Simulation summary

| Compound | Space group | Case | Method | Remark | Electron affinity [eV] |
|---|---|---|---|---|---|
| PtSSe | P-3m1 | 2D sheet, number of layers: 1 | rVV10 | doubtful | 5.06 |
| Rb2N3I | P4/mbm | (1 0 0)-oriented surface, 15.5 Å thick film | DFT (PBEsol) | - | 1.36 |
| HfSe2 | - | 2D sheet | DFT (PBEsol) | - | 5.03 |
| CsLiTlBi | R3m | (11-20)-oriented surface, 7.3 Å thick film | r2SCAN meta-GGA | - | 2.56 |
| Sr2Zn3O5 | Immm | (0 1 0)-oriented surface, 4.2 Å thick film | HSE06 hybrid DFT | - | 2.45 |
| Sn2Ge2S3Se5 | Pm | 2D sheet, number of layers: 1 | HSE06+D3 | doubtful | 5.45 |
| LaAs2 | P2_1/c | (0 0 1)-oriented surface, 15.2 Å thick film | DFT (PBEsol) | - | 3.45 |
| Cd3Zn2Se2Te3 | Imm2 | (1 0 0)-oriented surface, 4.3 Å thick film | optB88-vdW | - | 3.68 |
| Sr2SiF8 | C2/m | (001) surface, 8.7 Å film | vdW-DF3-opt2 | - | 1.38 |
| TaTi2O6 | P-31m | (11-20)-oriented surface, 5.0 Å thick film | HSE06 hybrid DFT | - | 3.96 |
| CoCl3 | P-31m | 2D sheet, number of layers: 3 | rVV10 | - | 5.70 |
| ordered GaTe0.5S0.5 | - | neutral point defect Vac_S in a sheet, 32 atoms per supercell | N12 | - | 4.25 |
| Mo2SSe2Te | - | 2D sheet | DFT (PBEsol) | doubtful | 3.54 |
| Cs2InCrI6 | Fm-3m | (1 1 0)-oriented surface, 12.5 Å thick film | HSE06 hybrid DFT | not the ground state | 4.97 |
| BaSe3 | Cmcm | (0 0 1)-oriented surface, 11.7 Å thick film | DFT (PBEsol) | - | 3.97 |
| Tl2Cu2SnSe4 | Fmm2 | (1 1 0)-oriented surface, 16.0 Å thick film | r2SCAN meta-GGA | doubtful: the cells may differ in a second way, such as a distortion that only some of them made, so their differences needn't come from the stated change | 4.46 |
| Ga2AlP2Sb | Cm | (0 1 0)-oriented surface, 6.0 Å thick film | r2SCAN meta-GGA | - | 4.92 |
| ordered Mg0.5Zn0.5O | P4/nmm | (1 0 0)-oriented surface, 7.5 Å thick film | DFT-LDA | - | 4.38 |
| Na4AgCl5 | R-3m | (11-20)-oriented surface, 5.9 Å thick film | BLYP | - | 1.88 |
| Ca4N2BrI | R-3m | (11-20)-oriented surface, 5.6 Å thick film | HSE06 hybrid DFT | - | 2.19 |
| LiCaSb | Pnma | (0 0 1)-oriented surface, 16.4 Å thick film | HSE12 | - | 1.57 |
| YGaN2 | P3m1 | (11-20) surface, 5.3 Å film | rVV10 | - | 3.03 |
| YBr3 | - | neutral Br-on-Y antisite in a sheet, 32-atom cell | HSE06 hybrid DFT | - | 6.80 |
| NaSbS2 | - | thin film exposing the (001) face, thickness: approx. 11 Å | optB86b-vdW | - | 4.29 |